Computed values

RPBE gives a (112)-oriented surface of BaIn2PdPt [P4/nmm, #129] (remark: on (112), C next to Pd, O to Ba and In) a ΔE‡(CO2* dissociation, RPBE) of 1.18 eV, an activation barrier E_a for dissociating gaseous CO2 on the surface, calculated with the RPBE functional of 0.81 eV and a RPBE transition-state energy for CO2 dissociation of 0.81 eV.

RPBE predicts that a (131)-oriented surface of Ni15Sb4Y [P4/m, #83] (remark: on (131), nearest to Ni) has a ΔE‡(CO2* dissociation, RPBE) of 0.40 eV, a RPBE transition-state energy for CO2 dissociation of -0.09 eV and a RPBE dissociative adsorption energy of CO2 (adjacent fragments) of -1.04 eV.